DFT results

AgCr2S4 [#141], zinc on the silver site, 1 in 4
functional: LDA
remark: doubtful: it includes the strain energy of another functional's geometry
substitution energy: -1.41 eV

As2SSe2 [#12], tellurium on the selenium site (3-fold site), 1 in 12
functional: MACE-MPA-0 (machine-learned potential)
remark: doubtful: it includes the strain energy of another functional's geometry
substitution energy: 0.26 eV

NiIrCa2O6 [#12], platinum on the iridium site, 1 in 4
functional: PBEsol
remark: doubtful
substitution energy: 0.85 eV

CaSc2In3 [P4/mmm], La substituting for Ca, 1 in 4
functional: PBEsol
substitution energy: -0.14 eV

SrCl4 [P-1], Te substituting for Cl (site 3 of 4), 1 in 24
functional: PBEsol
substitution energy: 0.85 eV

Sn2Zn3Au2 [#194], cadmium on the gold site (11-fold site), 1 in 12
functional: optB88-vdW
remark: doubtful: it includes the strain energy of another functional's geometry
substitution energy: 0.98 eV

Pt5Se6Te4 [#164], niobium on the platinum site (next to 3 Se and 3 Te), 1 in 20
functional: r²SCAN+D3(BJ)
substitution energy: 0.05 eV

Au5YMg4 [#123], gallium on the gold site (site 1 of 3), 1 in 20
functional: SOGGA11
substitution energy: 0.76 eV

GaAgMgCa [#216], cadmium on the silver site, 1 in 8
functional: HSE06
substitution energy: -0.08 eV

Ni3Sb2As2 [#14], cobalt on the nickel site (8-fold site), 1 in 12
functional: r²SCAN
substitution energy: 0.30 eV

Ru2SrGeAs [#107], gold on the ruthenium site, 1 in 10
functional: r²SCAN+rVV10
substitution energy: 0.48 eV

bixbyite In2O3 [#206], rhodium on the indium site (site 1 of 2), 1 in 16
functional: r²SCAN+D3(BJ)
substitution energy: 2.54 eV

Ni5MnP [#123], copper on the nickel site (11-fold site), 1 in 20
functional: SevenNet-l3i5 (machine-learned potential)
substitution energy: 0.48 eV

Cr3W13 [#38], titanium on the tungsten site (site 2 of 7), 1 in 26
functional: SG4
remark: doubtful: it includes the strain energy of another functional's geometry
substitution energy: -0.71 eV

V5CAs3 [#193], molybdenum on the vanadium site (8-fold site), 1 in 20
functional: r²SCAN+rVV10
remark: doubtful: it includes the strain energy of another functional's geometry
substitution energy: 1.07 eV

ZrGeO4 [I41/a], Sc substituting for Ge, 1 in 8
functional: SevenNet-l3i5 (machine-learned potential)
substitution energy: -3.04 eV

TiZrTe4 [#10], bismuth on the tellurium site (next to 1 Ti and 2 Zr), 1 in 16
functional: r²SCAN
remark: doubtful: it includes the strain energy of another functional's geometry
substitution energy: 1.59 eV

černýite (SnCdCu2S4), bismuth on the copper site, 1 in 8
functional: PBEsol
substitution energy: 2.08 eV

In2Cu17 [#166], lithium on the copper site (14-fold site), 1 in 34
functional: r²SCAN+rVV10
remark: doubtful: it includes the strain energy of another functional's geometry
substitution energy: -0.38 eV

L12 Co3Ta [#221], niobium on the cobalt site, 1 in 24
functional: MS-B86bl
remark: doubtful: it includes the strain energy of another functional's geometry
substitution energy: 1.60 eV

LaFAt2 [#160], chlorine on the astatine site (site 1 of 2), 1 in 14
functional: HSE06+D3(BJ)
remark: doubtful: it includes the strain energy of another functional's geometry
substitution energy: -1.06 eV

LaNi2O4 [C2/c], Mg substituting for La, 1 in 4
functional: N12
remark: doubtful: it includes the strain energy of another functional's geometry
substitution energy: 4.29 eV

Pb3Zr5Se [#193], sulfur on the selenium site, 1 in 4
functional: PET-OMat-S (machine-learned potential)
substitution energy: -0.77 eV

Hf2S [#194], molybdenum on the hafnium site, 1 in 16
functional: MACE-MPA-0 (machine-learned potential)
substitution energy: 1.70 eV